{"formula": "Si-doped m-ZrO₂ (space group P21/c), 3.12 cat.% Si, with uncompensated O vacancies at 3.12% of O sites", "case": "fully relaxed Zr₃₁SiO₆₂ supercell, one special quasi-random structure", "xc": "r2SCAN+rVV10", "remark": "not checked against measurements", "bulk modulus (Voigt–Reuss–Hill average) [GPa]": 159, "isotropic aggregate shear modulus, (G_V + G_R)/2 [GPa]": 84}
{"formula": "vacancy-compensated Co-doped Pca2₁ Hf₀.₅Zr₀.₅O₂, Co on 6.25% of cation sites and vacancies on 3.12% of O sites", "case": "fully relaxed Hf₁₅Zr₁₅Co₂O₆₂ supercell, one special quasi-random structure", "xc": "r2SCAN", "remark": "not checked against measurements", "bulk modulus (Voigt–Reuss–Hill average) [GPa]": 206, "isotropic aggregate shear modulus, (G_V + G_R)/2 [GPa]": 96}